Relaxed structures from a DFT study of the reaction Cu(hfac)2* → Cu(hfac)* + hfac* on Al-terminated θ-CuAl2(001) precovered with 1.6 CH3CH(CH2)CH3 per nm²

They can include metastable forms and reference structures, such as a clean host or a free molecule. Learned potentials proposed many of the starting structures, and made any amorphous part.

A slab (Al80C12Cu30H27), relaxed in rev-vdW-DF2 with the first 60 atoms held:
149
Lattice="13.5152 0 0 0 13.5152 0 0 0 25" pbc="T T F"
Al 2.275 0.068 6
Al 5.474 0.428 6
Al 13.447 2.275 6
Al 3.131 2.635 6
Al 7.681 2.771 6
Al 10.88 3.131 6
Al 5.338 4.978 6
Al 8.537 5.338 6
Al 13.087 5.474 6
Al 2.771 5.834 6
Al 10.744 7.681 6
Al 0.428 8.041 6
Al 4.978 8.177 6
Al 8.177 8.537 6
Al 2.635 10.384 6
Al 5.834 10.744 6
Al 10.384 10.88 6
Al 0.068 11.24 6
Al 8.041 13.087 6
Al 11.24 13.447 6
Cu 0 0 7.218
Cu 9.461 1.352 7.218
Cu 5.406 2.703 7.218
Cu 1.352 4.055 7.218
Cu 10.812 5.406 7.218
Cu 6.758 6.758 7.218
Cu 2.703 8.109 7.218
Cu 12.164 9.461 7.218
Cu 8.109 10.812 7.218
Cu 4.055 12.164 7.218
Al 3.987 0.924 8.435
Al 7.186 1.284 8.435
Al 11.736 1.419 8.435
Al 1.419 1.779 8.435
Al 9.393 3.627 8.435
Al 12.591 3.987 8.435
Al 3.627 4.122 8.435
Al 6.826 4.482 8.435
Al 1.284 6.33 8.435
Al 4.482 6.69 8.435
Al 9.033 6.826 8.435
Al 12.232 7.186 8.435
Al 6.69 9.033 8.435
Al 9.889 9.393 8.435
Al 0.924 9.529 8.435
Al 4.122 9.889 8.435
Al 12.096 11.736 8.435
Al 1.779 12.096 8.435
Al 6.33 12.232 8.435
Al 9.529 12.591 8.435
Cu 0 0 9.653
Cu 9.461 1.352 9.653
Cu 5.406 2.703 9.653
Cu 1.352 4.055 9.653
Cu 10.812 5.406 9.653
Cu 6.758 6.758 9.653
Cu 2.703 8.109 9.653
Cu 12.164 9.461 9.653
Cu 8.109 10.812 9.653
Cu 4.055 12.164 9.653
Al 2.292 0.102 10.772
Al 3.135 2.603 10.783
Al 7.695 2.799 10.783
Al 10.919 3.109 10.801
Al 5.333 4.972 10.822
Al 8.534 5.328 10.809
Al 13.097 5.476 10.813
Al 2.792 5.817 10.807
Al 10.736 7.698 10.815
Al 0.414 8.011 10.786
Al 4.988 8.18 10.818
Al 8.195 8.537 10.813
Al 2.585 10.406 10.774
Al 5.83 10.707 10.779
Al 0.014 11.261 10.849
Al 8.048 13.088 10.809
Al 5.46 0.438 10.869
Al 13.464 2.25 10.855
Al 10.403 10.931 10.869
Al 11.23 13.411 10.858
Cu 9.479 1.327 12.121
Cu 5.376 2.681 12.142
Cu 1.352 4.038 12.12
Cu 10.823 5.411 12.117
Cu 6.757 6.75 12.127
Cu 2.732 8.085 12.112
Cu 8.15 10.831 12.127
Cu 4.075 12.195 12.117
Cu 12.169 9.508 12.153
Cu 13.498 13.489 12.165
Al 7.16 1.285 13.024
Al 1.658 1.708 13
Al 1.019 9.533 13.009
Al 1.858 12.071 13.035
Al 6.327 12.248 13.023
Al 11.755 1.477 13.095
Al 9.383 3.633 13.071
Al 12.588 3.953 13.096
Al 3.622 4.134 13.07
Al 6.891 4.447 13.076
Al 1.24 6.33 13.073
Al 4.475 6.608 13.084
Al 9.033 6.836 13.098
Al 12.278 7.188 13.079
Al 6.67 9.045 13.087
Al 9.873 9.308 13.067
Al 4.178 9.884 13.068
Al 4.174 0.852 13.543
Al 9.01 12.79 13.467
Al 12.723 11.545 13.57
H 8.683 1.771 15.43
H 3.508 3.217 15.421
C 9.387 12.564 15.421
C 4.468 0.586 15.527
H 1.065 13.269 15.464
C 12.563 11.259 15.56
H 9.29 11.477 15.606
H 10.444 12.814 15.611
H 13.218 10.38 15.727
H 5.213 13.294 15.657
H 11.539 10.896 15.756
H 3.513 0.174 15.907
H 5.776 2.258 15.947
H 7.452 13.221 16.14
C 8.847 1.316 16.422
C 4.87 1.793 16.389
C 3.77 2.854 16.433
C 0.876 12.797 16.444
H 12.298 13.236 16.403
C 8.515 13.338 16.426
H 1.564 11.94 16.549
C 12.936 12.347 16.578
H 9.909 1.474 16.682
H 2.846 2.439 16.87
H 4.072 3.73 17.027
H 8.234 1.87 17.149
H 1.139 0.021 17.218
H 6.003 0.595 17.826
C 5.214 1.359 17.82
C 8.687 12.768 17.839
H 8.432 11.697 17.871
C 12.671 11.851 18.005
H 11.63 11.517 18.124
H 13.324 10.993 18.236
H 9.731 12.877 18.172
H 4.326 0.924 18.308
H 5.552 2.211 18.431
H 8.048 13.293 18.567
H 12.869 12.638 18.75
